DFT results

Rh(MeCp)(chd) adsorbed on Rh(211) precovered with 7.3 CO per nm², 1.78 nm² cell, chd: 1,3-cyclohexadiene by r2SCAN+rVV10//rev-vdW-DF2 (remark: the same calculation in rev-vdW-DF2 missed its lab check on clean surfaces; the slab's lower magnetic state isn't used) -> adsorption energy (negative values indicate binding) -2.91 eV